Computed values

Crystal  Space group  Functional  Energy of mixing from PbTe and PbSe in the Fm-3m structure [meV/atom]
Pb2TeSe  P4/mmm  LAK  35.53